Calculated properties

Crystal & System & Functional & Remark & BDE(0 K) [eV] \\
\hline
gas-phase dissociation Mo(iPrCp)2 → Mo(iPrCp) + iPrCp & - & B2GP-PLYP-D3(BJ)//ωB97X-D3(BJ) & not checked against measurements & 5.84 \\
reaction Ni(CO)₃(NH₃)(g) → Ni(CO)₃(g) + NH₃(g) & - & PBE0-D3(BJ)//ωB97X-D3(BJ) & not checked against measurements & 0.61 \\
the gas-phase dissociation TiMeCl3 → TiCl3 + CH3 & - & CCSD(T)//ωB97X-D3(BJ) & not checked against measurements; some of this molecule's thresholds have a large triples correction & 2.37 \\
gas-phase dissociation GeH2(tBu) → GeH2 + tBu & - & PBE0-D3(BJ)//ωB97X-D3(BJ) & not checked against measurements & 1.79 \\
cleavage of the TaHCl₃–Cl bond in gas-phase TaHCl₄ & - & CCSD(T)//ωB97X-D3(BJ) & not checked against measurements & 3.95 \\
cleavage of the Rh(CO)₃–Br bond in gas-phase RhBr(CO)₃ & - & ωB97M-V//ωB97X-D3(BJ) & not checked against measurements & 3.17 \\
the gas-phase dissociation SiMe3(OiPr) → SiMe2(OiPr) + CH3 & - & ωB97M-V//ωB97X-D3(BJ) & not checked against measurements & 4.06 \\
the gas-phase dissociation Hf(vinyl)(OMe)3 → Hf(OMe)3 + C2H3 & - & PBE0-D3(BJ)//ωB97X-D3(BJ) & not checked against measurements & 3.61 \\
gas-phase dissociation InBr3(thf) → InBr3 + THF & thf: tetrahydrofuran & r²SCAN-D4//ωB97X-D3(BJ) & not checked against measurements & 1.08 \\
gas-phase dissociation BBr3(OMe2) → BBr3 + Me2O & - & B2GP-PLYP-D3(BJ)//ωB97X-D3(BJ) & not checked against measurements & 0.57 \\
cleavage of the Pt(CO)₂–Cl bond in gas-phase PtCl(CO)₂ & - & PBE0-D3(BJ)//ωB97X-D3(BJ) & not checked against measurements & 2.16 \\
gas-phase dissociation SiH2(OEt)2 → SiH(OEt)2 + H & - & B2GP-PLYP-D3(BJ)//ωB97X-D3(BJ) & not checked against measurements & 3.95 \\